crystal & case & theory & remark & Arrhenius activation energy at 250 °C, relative to the adsorbed state [eV] & log10 of the prefactor of the reaction from the adsorbed state in s⁻¹ at 250 °C & log10 of the forward rate constant from the adsorbed state (s⁻¹) at 250 °C & log10 kr (reverse reaction, kr in s⁻¹) at 250 °C & log10(forward TOF / s⁻¹) at 250 °C, without the back reaction \\
\hline
amorphous Si3N4 with 4.3 NH2 and 4.3 NH per nm² & reaction Ge2H6 → Ge2H5* + H* (with the H going to the surface's N, opening one of the surface's Si-N bonds), 1.16 nm² cell, gas at 10 Pa & transition-state theory on r²SCAN+rVV10 & this method missed its lab check on sticking probabilities; its edge-sharing tetrahedra may be unusually reactive; one patch of a glass that a learned potential made; the slab has a lower form; with estimated vibrations & 0.77 & 12.8 & 5.4 & 9.4 & -2.6 \\